{"formula": "Mo(110)-(2×1) with 0.5 ML of O in threefold hollow sites", "case": "surface Mo atom (bonded to 2 O and 9 Mo, and to N of the adsorbate; 1.1 Å below the adsorbate-free surface's top heavy atom) beside adsorbed atomic N, θ = 0.89 nm⁻²", "xc": "r²SCAN+rVV10", "shortest bond length Mo-O [Å]": 1.99, "longest bond length Mo-O [Å]": 2.07, "shortest bond length Mo-Mo [Å]": 2.63, "longest bond length Mo-Mo [Å]": 3.17, "bond length Mo-N (to the adsorbate) [Å]": 2.02}